Crystal	Space group	Method	Computed Eg (direct) [eV]
In2SeS	P3m1	DFT-HSE06	2.02